Fe5Ir3 (Cmmm) | r²SCAN | μ_0M 2.04 T | spin polarization at the Fermi level -37 %
NbMnPt6 (P4/mmm, no. 123) | r²SCAN | μ_0M 0.47 T | spin polarization at the Fermi level 6 %
RbAgScBr6 (P312, no. 149) | r²SCAN+rVV10 | μ_0M 0.038 T | spin polarization at the Fermi level -100 %
Sr3P (Pnma) | r²SCAN+rVV10 | μ_0M 0.075 T | spin polarization at the Fermi level 71 %